First-principles data

Within HSE06, a V_Cu (q = 0) center in ZrAuCu4 (F-43m) (24-atom cell, μ_i = μ_i(pure element)) (remark: doubtful: it includes the strain energy of another functional's geometry) is found to have a formation energy of 0.83 eV.